First-principles data

Sr-La-Al compound SrLa₃Al₈ (R3m) by r2SCAN -> enthalpy of formation -0.5 eV atom⁻¹